face-centered cubic Pt was studied in DFT (LDA), where its D(E) averaged from about 0.2 eV below to about 0.2 eV above E_F equals 1.792 states/eV per atom and its mean carrier speed at the Fermi energy equals 4.377 10⁵ m/s.

PbSiGe2 in P-4m2 (uniaxial strain ε = +1.2% along [100]) was studied in DFT (PBEsol) (remark: doubtful), where its D(E) averaged from about 0.2 eV below to about 0.2 eV above E_F equals 0.098 states/eV per atom.

Within DFT (PBE), Ir2Ni2GeSi in P3m1 is found to have a D(E) averaged from about 0.2 eV below to about 0.2 eV above E_F of 0.593 states/eV per atom.

Within optB86b-vdW, KCu3MnS4 in P-43m is found to have a D(E) averaged from about 0.2 eV below to about 0.2 eV above E_F of 0.602 states/eV per atom, a spin polarization around the Fermi energy of 100 % and a largest single-site spin moment (m_max) of 2.661 μ_B.

Within DFT (PBEsol), Ti2HfMoC4 in P2/m (+3.6% [001] uniaxial strain, lateral dimensions fixed) is found to have a D(E) averaged from about 0.2 eV below to about 0.2 eV above E_F of 0.405 states/eV per atom.

NbPtTe4 in P2/m was studied in DFT (PBE), where its D(E) averaged from about 0.2 eV below to about 0.2 eV above E_F equals 0.642 states/eV per atom.

Within DFT (r2SCAN), Co2FeSi in Fm-3m (remark: doubtful) is found to have a D(E) averaged from about 0.2 eV below to about 0.2 eV above E_F of 0.170 states/eV per atom and a spin polarization around the Fermi energy of 68.34 %.

Within DFT (PBEsol), Mo2CoS4 in C2/m ((010) biaxial strain, ε = -2.25%) is found to have a D(E) averaged from about 0.2 eV below to about 0.2 eV above E_F of 0.568 states/eV per atom.